First-principles data

Within MS2, a nanosheet of gallium monotelluride is found to have a harmonic mean of the directional hole effective masses of 2.299 m_e.
GeZr₂TiO₈ (Pmm2) was studied in mBJ (remark: doubtful), where its harmonic mean of the directional hole effective masses equals 1.691 m_e.
ordered In₀.₇₅Ga₀.₂₅Se₀.₆₂₅S₀.₃₇₅ (Pm) was studied in DFT-LDA, where its harmonic mean of the directional hole effective masses equals 0.154 m_e.
ordered Hf₀.₅Ti₀.₅SnO₄ (I4̄2m) was studied in mBJ, where its harmonic mean of the directional hole effective masses equals 3.362 m_e.
Within DFT (PBEsol), ordered Ge₀.₅Si₀.₅O₂ (I4̄) (remark: doubtful) is found to have a harmonic mean of the directional hole effective masses of 5.837 m_e.
ordered Ga₀.₅Al₀.₅N (P3m1) (uniaxial strain ∥ [0001]: +1.5%) was studied in DFT (PBEsol), where its harmonic mean of the directional hole effective masses equals 0.668 m_e.
Within PBE+D3(BJ), Mg₂AsI (R3m) (remark: doubtful) is found to have a harmonic mean of the directional hole effective masses of 0.345 m_e.
PtSnS₄ (P2/m) was studied in DFT (PBE), where its harmonic mean of the directional hole effective masses equals 0.454 m_e.